{"compound": "wurtzite Al0.75Sc0.25N alloyed with Ca and Zr at 8.33% and 8.33% of the cation sites, respectively", "system": "zero pressure, single Al28Sc12Zr4Ca4N48 SQS realization, uniform (no nucleation or domain walls) switching through the layered hexagonal structure", "method": "DFT-PBEsol", "remark": "not checked against measurements", "switching barrier [meV per formula unit]": 49.6, "energy of the reversed state relative to the start, with the dopants left in place [meV per formula unit]": 8.1, "spontaneous polarization (half the charge switched along c) [μC/cm²]": 98.3}
{"compound": "cation-codoped polar orthorhombic HfO2 containing La (6.25% of cation sites) and Ta (6.25% of cation sites)", "system": "uniform switching with polar-spacer interchange, (001) film, ε_biax = +2%, one quasirandom Hf28La2Ta2O64 cell", "method": "HSE06 on r2SCAN+rVV10 geometries", "remark": "not checked against measurements; the path passes a structure below both polar states; the band's highest image may be no saddle; may be too low, as this method's own top may lie elsewhere", "switching barrier [meV per formula unit]": 0.5}
{"compound": "polar orthorhombic (Pca21) ZrO2 with In on 6.25% of the cation sites and compensating vacancies on 1.56% of the O sites", "system": "uniform switching with polar-spacer interchange, (001) film, ε_biax = -2%, one quasirandom Zr30In2O63 cell", "method": "HSE06 on r2SCAN+rVV10 geometries", "remark": "not checked against measurements", "switching barrier [meV per formula unit]": 36.0}
{"compound": "Sn-substituted Pca2₁ ZrO2, 6.25% of cation sites", "system": "Zr30Sn2O64 SQS (one configuration), (001) film strained biaxially by -2%, collective polarization reversal, o-t-o path", "method": "DFT (LDA)", "remark": "not checked against measurements", "switching barrier [meV per formula unit]": 37.8, "energy of the reversed state relative to the start, with the dopants left in place [meV per formula unit]": 0.8, "spontaneous polarization (half the charge switched along c) [μC/cm²]": 60.9}
{"compound": "polar orthorhombic (Pca21) ZrO2 with Lu on 6.25% of the cation sites and compensating vacancies on 1.56% of the O sites", "system": "Zr30Lu2O63 SQS (one configuration), (111) film strained biaxially by +2%, collective polarization reversal, o-t-o path", "method": "DFT-PBEsol", "remark": "not checked against measurements; the tetragonal structure is distorted", "switching barrier [meV per formula unit]": 21.7, "energy of the reversed state relative to the start, with the dopants left in place [meV per formula unit]": 7.4, "spontaneous polarization (half the charge switched along c) [μC/cm²]": 43.8}
{"compound": "polar orthorhombic (Pca21) Hf0.5Zr0.5O2 with Tb on 6.25% of the cation sites and compensating vacancies on 1.56% of the O sites", "system": "unstressed, one Hf15Zr15Tb2O63 SQS, +P to −P along the lowest unconstrained path located, 32 f.u. switched", "method": "DFT-r2SCAN", "remark": "not checked against measurements", "switching barrier [meV per formula unit]": 42.0}
{"compound": "N-substituted o-ZrO2 (Pca2₁, polar) with N on 3.12% of anion sites and compensating vacancies on 1.56% of O sites", "system": "Zr32O61N2 supercell of a (001) film at -2% biaxial strain, uniform switching path where polar and spacer layers trade places in function", "method": "DFT-r2SCAN", "remark": "not checked against measurements", "switching barrier [meV per formula unit]": 54.7, "energy of the reversed state relative to the start, with the dopants left in place [meV per formula unit]": 39.3, "spontaneous polarization (half the charge switched along c) [μC/cm²]": 55.5}